When a F-for-O substitution adjacent to a Ti-for-Hf substitution in baddeleyite-type hafnium oxide (charge -1, spin 1, on the O site with 3 Hf at a mean 2.08 Å, about C1 symmetry, nucleus: Ti with 6 O at 2.13 to 2.34 Å and 1 F at 2.22 Å, part of the defect and with the most spin) is calculated with DD-PBE0 on HSE06 geometries (remark: transition-metal guests' couplings missed their lab check; the orbital term is left out, and may be large), the ⁴⁷Ti anisotropic hyperfine coupling b (A∥ = a + 2b) is -3.18 MHz. When an As-for-Si substitution adjacent to a Ti-for-Si substitution in 4H-silicon carbide (4H polytype, charge 0, spin 1/2, on the hexagonal site of Si and the quasi-cubic site of Si, about Cs symmetry, nucleus: Ti with 4 C at 2.01 to 2.13 Å, part of the defect and with the most spin) is calculated with r²SCAN on HSE06 geometries (remark: transition-metal guests' couplings missed their lab check; the orbital term is left out, and may be large; in a test radical the isotropic part was over 25% off the all-electron value), the ⁴⁷Ti anisotropic hyperfine coupling b (A∥ = a + 2b) is 10.7 MHz.